DFT results

* amorphous SiO<sub>2</sub> with 4.1×10¹⁴ OH/cm², reaction O-[C3H9Si]* + HfCp2Me2 → O-Hf(C5H5)2Me* + [C3H9Si]Me (HfCp2Me2 = bis(cyclopentadienyl)dimethylhafnium) at a full inhibitor layer of (dimethylamino)trimethylsilane (bound by SiMe3(NMe2) + H* → SiC3H9* + C2H7N; 2.8 per nm²), less one molecule per cell,, A = 1.45 nm², P = 10 Pa: transition-state theory on optB88-vdW//r2SCAN+rVV10 (remark: not checked against measurements; an unconfirmed saddle; one patch of a glass that a learned potential made; the separated products may be too high; the slab has a lower form; with estimated vibrations) base-10 logarithm of the per-site net rate in s⁻¹ at 150 °C, assuming no competing reactions -16.0, base-10 logarithm of the per-site net rate in s⁻¹ at 250 °C, assuming no competing reactions -13.4, base-10 logarithm of the per-site net rate in s⁻¹ at 350 °C, assuming no competing reactions -11.6